Simulation summary

DFT-LDA gives the (110) surface plane of Sr₂Sn₃O₈ (C2/m, no. 12) (16.7 Å thick) a theoretical energy gap of 1.89 eV. r²SCAN+rVV10 gives the (110) surface plane of NbPdSi (Pnma, no. 62) (6.5 Å thick) a theoretical energy gap of 0.00 eV. WC predicts that a Br substitutional on O (next to 1 Cu) in Sr₂CuO₃ (Immm, no. 71) (1/15 substitution) has an electronic density of states near the Fermi level (within about 0.4 eV) of 0.175 states/eV per atom. DFT (r2SCAN) gives Au substituting for Rh in HfRh2Ga (P4/mmm) (1 in 16) a unit cell dimension a of 4.180 angstrom, a length of lattice vector c of 3.552 angstrom, an average distance from the dopant site to its 12 nearest neighbors of 2.853 angstrom and a volumetric strain based on volume per atom of 1.216 %. HSE06+D3(BJ) predicts that a neutral S interstitial in ZrMo3S5Te3 (P3m1) (36-atom cell) has an electronic density of states near the Fermi level (within about 0.4 eV) of 0.152 states/eV per atom, a spin polarisation in the vicinity of the Fermi level of 7.68 % and a largest on-site spin moment of 0.310 μB. HSEsol predicts that the (001) surface of Cu2ZrSSeTe (C2/m) (14.0 Å film) has an electron affinity χ of 3.70 eV. DFT (r2SCAN) gives the (001) surface plane of NbW₆Mo₅ (Immm, no. 71) (13.4 Å thick) a surface energy of 3.30 J m-2. DFT (PBEsol) gives the (100) surface plane of BaMoO₄ (P2₁/m, no. 11) (13.8 Å thick) a theoretical energy gap of 4.09 eV. As measured, bulk BaMoO4 (scheelite, I41/a) has an optical gap of 4.3 eV (powder, solid-state synthesis at 900 C, crystallite size 154 nm, UV-Vis absorption). DFT (PBEsol) gives the (100) surface plane of SnGe₂Si₂ (C2/m, no. 12) (slab thickness 10.1 Å, H-passivated) an E_surf with the bulk solid and H₂ molecules as reference states of 0.345 J m-2. mBEEF predicts that the (101̄0) surface plane of Mg₂HfPt₃ (P3̄m1, no. 164) (7.9 Å thick) has an electronic density of states near the Fermi level (within about 0.2 eV) of 0.461 states/eV per atom. hybrid DFT (HSE06) gives a neutral Cd monovacancy (site 1 of 2) in Cd₂Zn₂S₃Se (R3m, no. 160) (32-site supercell) a theoretical largest spacing between adjacent energy levels near the Fermi level of 1.929 eV, a theoretical energy gap between occupied and unoccupied states of 0.000 eV, a cell spin magnetic moment of 1.996 μB and a largest on-site spin moment of 0.283 μB. DFT (r2SCAN) gives a neutral La interstitial in La₆IrP₂Se₃ (P1̄, no. 2) (36-site supercell) an electronic density of states near the Fermi level (within about 0.4 eV) of 0.504 states/eV per atom.